r²SCAN ΔSCF on r²SCAN+rVV10 geometries gives an N atom (in a molecule with no bond to the surface; bonded to 2 C and Ta; N-C 1.44 to 1.45 Å, N-Ta 2.03 Å; one of 4 alike) of intact adsorbed Ta(NMe2)5 on hydroxyl-covered (0001) face of alpha-Al₂O₃ bearing 15.3 bridged OH groups per square nanometre (coverage = 0.73/nm2) (remark: not checked against measurements) a core-level N 1s binding-energy shift relative to N bonded to 2 C and Ta in gaseous Ta(NMe2)5, a mean over 4 such atoms of -0.77 eV, a ground-state (initial-state) contribution to the N 1s binding-energy shift relative to N bonded to 2 C and Ta in gaseous Ta(NMe2)5, averaged over 4 such atoms of -0.10 eV and a final-state contribution to the N 1s core-level shift vs. N bonded to 2 C and Ta in gas-phase Ta(NMe2)5, averaged over 4 such atoms of -0.67 eV.
HSE06 ΔSCF on r²SCAN+rVV10 geometries gives an N atom (in C7H11HfN; bonded to 2 C and Hf; accepting an H bond from O) of the adsorbed product of the step O-H* + O-Hf(C5H5)(NMe2)2* → (O)2Hf(C5H5)(NMe2)* + HNMe2 (earlier: HfCp(NMe2)3 binds at O-H and loses NMe2 as HNMe2) on amorphous SiO2 with 4.1 OH per nm² (coverage 0.69 per nm²) (remark: not checked against measurements; one small patch, and a learned potential made the glass; the surface is metastable, as it has a lower form; the product may have lower forms) a N 1s CLS referenced to N bonded to 2 C and Hf in free CpHf(NMe2)3, average of 3 like atoms of 1.07 eV.